Within r²SCAN+U, Os2Eu2B2C (C2/m, monoclinic) is found to have a divalent-to-trivalent valence transition energy of 0.28 eV per ion and a (V_divalent − V_trivalent)/V_divalent of 9.3 %.